Relaxed structures from a DFT study of 4H-SiC (P63mc) with Be on 6.25% of the C sites (3.0×10²¹ cm⁻³); periodic array of neutral dopants, site beside 4 Si (quasi-cubic), at the undoped r2SCAN lattice

They can include metastable forms, forms that only their symmetry keeps from distorting, and reference structures, such as a clean host or a free molecule. Many lattices were held, and may come from another functional.

A doped cell (BeSi16C15, net moment 0.6 μB), relaxed in r2SCAN on the undoped crystal's lattice:
{"group": "P3m1", "cell": {"a": 6.156, "c": 10.077}, "sites": [["Be", "1a", 0, 0, 0.1792], ["C", "1a", 0, 0, 0.6863], ["C", "1b", "1/3", "2/3", 0.9384], ["C", "1c", "2/3", "1/3", 0.4399], ["C", "3d", 0.0005, 0.5003, 0.6875], ["C", "3d", 0.1692, 0.3385, 0.4432], ["C", "3d", 0.3392, 0.1696, 0.9322], ["C", "3d", 0.5014, 0.0029, 0.1871], ["Si", "1a", 0, 0, 0.4995], ["Si", "1a", 0, 0, 0.9843], ["Si", "1b", "1/3", "2/3", 0.7503], ["Si", "1c", "2/3", "1/3", 0.2524], ["Si", "3d", 0.1762, 0.3523, 0.2592], ["Si", "3d", 0.3357, 0.1679, 0.7481], ["Si", "3d", 0.5001, 0.0001, 0.5039], ["Si", "3d", 0.5006, 0.0012, 0.9978]]}

A doped cell (BeSi16C15, net moment 0.6 μB), relaxed in r2SCAN on the undoped crystal's lattice:
{"group": "P3m1", "cell": {"a": 6.156, "c": 10.077}, "sites": [["Be", "1c", "2/3", "1/3", 0.4294], ["C", "1a", 0, 0, 0.1886], ["C", "1a", 0, 0, 0.6868], ["C", "1b", "1/3", "2/3", 0.9377], ["C", "3d", 0.0046, 0.5023, 0.6937], ["C", "3d", 0.0063, 0.5032, 0.1811], ["C", "3d", 0.1662, 0.3323, 0.4374], ["C", "3d", 0.3324, 0.1662, 0.9382], ["Si", "1a", 0, 0, 0.001], ["Si", "1a", 0, 0, 0.5], ["Si", "1b", "1/3", "2/3", 0.757], ["Si", "1c", "2/3", "1/3", 0.2333], ["Si", "3d", 0.0028, 0.5014, 0.9979], ["Si", "3d", 0.0191, 0.5096, 0.5102], ["Si", "3d", 0.1679, 0.3359, 0.2477], ["Si", "3d", 0.3319, 0.1659, 0.7519]]}
